DFT results

compound, space group, system, theory, remark, result, measured
Al2NP, "R-3m, no. 166", -0.75% uniaxial strain along [1-100], DFT (PBEsol), -, c-axis lattice parameter 16.61 Å; D_calc 3.478 g/cc; average distance from each atom to its closest neighbor 2.197 Å; smallest first-neighbour distance of nitrogen 2.122 Å; longest N–neighbour distance in the first coordination sphere 2.164 Å; avg. transverse strain ε_T 0.318 %, -
Ga2O3, Pbcn, -, DFT (PBEsol), -, calculated band-gap energy 2.44 eV, "Ga2O3 (monoclinic, C2/m): band gap 4.9 eV"
Li7VAs4, "C2/c, no. 15", -, DFT (r2SCAN), -, calculated minimum direct energy gap 1.279 eV, -
GeBiSbSe4, "I-4m2, no. 119", -, PET-OMat-S (machine-learned potential), without LO-TO splitting, highest optical phonon frequency at Γ 143 cm-1, -